crystal, symmetry, case, theory, remark, result
zirconium nitride (ZrN), No. 225, "strained along the (111) plane normal, no lateral cell relaxation", r2SCAN, -, minimum eigenvalue of the acoustic tensor at 15% tensile strain 46.6 GPa
Pd, Fm-3m, "in tension along [100], other stresses relaxed", r2SCAN, "a lower, probably false magnetic state was set aside; past the first instability in r2SCAN", minimum eigenvalue of the acoustic tensor at 7.5% tensile strain -1.6 GPa; minimum eigenvalue of the acoustic tensor at 10% tensile strain -3.6 GPa; minimum eigenvalue of the acoustic tensor at 12.5% tensile strain -5.8 GPa; minimum eigenvalue of the acoustic tensor at 20% tensile strain -12.1 GPa; minimum eigenvalue of the acoustic tensor at 30% tensile strain -30.7 GPa